Q: What does SCAN give for WVB<sub>2</sub> (Amm2)?
A: The mean density of states in a window of roughly ±0.4 eV centred on E<sub>F</sub> is 0.405 states/eV per atom.

Task: estimate the r²SCAN result for Ga<sub>3</sub>Co<sub>2</sub> (P-3m1).
Answer: mean density of states in a window of roughly ±0.4 eV centred on E<sub>F</sub> 0.754 states/eV per atom

Q: What does r2SCAN+D3(BJ)-ATM give for Lu substituting for Sc (14-fold site) in Sc3Rh4Zn (R-3m) (1 in 12) (remark: doubtful: the k-mesh, or the interpolation on it, may be too coarse)?
A: The mean density of states in a window of roughly ±0.4 eV centred on E<sub>F</sub> is 0.302 states/eV per atom.

Q: What does HSEsol give for a Li-on-Pd substitution (next to 7 Ga, 1 Hf and 6 Pd) in Ga<sub>2</sub>Pd<sub>3</sub>Hf (P-3m1) (1 of 18 replaced)?
A: The mean density of states in a window of roughly ±0.4 eV centred on E<sub>F</sub> is 0.343 states/eV per atom.

Task: estimate the optB88-vdW result for Sc<sub>3</sub>CF<sub>3</sub> (R-3).
Answer: mean density of states in a window of roughly ±0.4 eV centred on E<sub>F</sub> 0.403 states/eV per atom

Task: estimate the r²SCAN result for a neutral Ti-on-Pt antisite defect in PtTi<sub>3</sub>Si<sub>4</sub> (Pm) (calculated in a cell of 32 atoms).
Answer: mean density of states in a window of roughly ±0.4 eV centred on E<sub>F</sub> 0.532 states/eV per atom

Q: What does HSE06 give for a neutral Cr-on-Fe antisite defect in GaFeCr<sub>2</sub>N (P4/mmm) (calculated in a cell of 30 atoms) (remark: doubtful: the result may owe much to the strain of another method's geometry)?
A: The mean density of states in a window of roughly ±0.4 eV centred on E<sub>F</sub> is 0.241 states/eV per atom and the degree of spin polarisation around E<sub>F</sub> is -26.64 %.

Task: estimate the r2SCAN+SOC result for a neutral Ir-on-Si antisite defect (next to 1 Ir, 7 Ru and 6 Si) in IrRu<sub>7</sub>Si<sub>8</sub> (Fmmm) (calculated in a cell of 32 atoms) (remark: doubtful).
Answer: mean density of states in a window of roughly ±0.4 eV centred on E<sub>F</sub> 0.390 states/eV per atom